We ran r2SCAN+rVV10//rev-vdW-DF2 on the surface reaction RuCl_ad → Ru_ad + Cl_ad on O/Ru(0001) (O precoverage 11.8 atoms nm⁻²) (supercell area of 1.02 nm²) (remark: the same calculation in rev-vdW-DF2 missed its lab check on clean surfaces' barriers; the layer rearranges into a higher form than its reference, and a lower one may exist; no saddle, and the path may rise further; the top lies below the separated reactants or products) and found that its barrier along the proposed path, relative to the adsorbed reactant is 0.36 eV and its peak energy of the proposed pathway relative to the adsorbed products at infinite separation is -0.04 eV.